Compound & Space group & System & Method & Remark & Result \\
\hline
Mg₂Zn₃S₄Se & No. 160 & - & HSE06 & - & theoretical direct band gap 2.871 eV \\
Hf₂GaBi₃ & No. 115 & under 3 GPa & PBEsol & - & average volume per atom 22.8 A^3/atom \\
TlSiS₃ & No. 162 & ε_biax = +1.5% in the (0001) plane, all other strains zero & PET-OMAD-S+D3(BJ) (machine-learned potential) & - & elastic strain energy 3.824 meV atom⁻¹; average in-plane stress (tensile positive) 1.931 GPa \\
Ca2Zn3 & P-3m1 & - & mTASK & - & electronic DOS in a window of about ±0.2 eV centered on the Fermi energy 0.490 states/eV per atom \\
BiSb₃STe₅ & No. 6 & - & MACE-MPA-0+D3(BJ) (machine-learned potential) & - & enthalpy of formation -0.20 eV atom⁻¹ \\
SiTe2F5 & C2/m & - & HSE06+D3(BJ) & doubtful: it includes the strain energy of another functional's geometry & enthalpy of formation -2.27 eV atom⁻¹ \\
LaPdSb & No. 216 & - & vdW-DF-cx+U & - & lowest q = 0 optical phonon frequency ν_opt (minus sign if imaginary) 115.1 cm⁻¹ \\
BiAsTe & C2/m & at 1 GPa & LDA & - & average volume per atom 29.2 A^3/atom \\